Task: estimate the r2SCAN result for CDyN2O2Y (space group P3m1, #156).
Answer: E(VB) − E(VB−1) 0.00 eV

Task: estimate the r2SCAN result for TlHgAs3S6 (space group P21/c).
Answer: E(VB) − E(VB−1) 0.00 eV

Q: What does r2SCAN give for Ac2CsLiO4 (space group Cmcm, #63)?
A: The E(VB) − E(VB−1) is 0.00 eV.

Task: estimate the r²SCAN+rVV10 result for FHg2Rb (space group Cmcm, #63).
Answer: E(VB) − E(VB−1) 1.83 eV

Q: What does r2SCAN give for CLiPaS (space group R-3m, #166)?
A: The E(VB) − E(VB−1) is 1.17 eV.

Task: estimate the r2SCAN result for BiO2 (space group Pmc2_1, #26).
Answer: E(VB) − E(VB−1) 0.06 eV

Q: What does r2SCAN give for AlO7SbSr3 (space group I4mm, #107)?
A: The E(VB) − E(VB−1) is 0.73 eV.

Q: What does r2SCAN give for CaNa2O6Os (space group P2_1/c, #14)?
A: The E(VB) − E(VB−1) is 0.00 eV.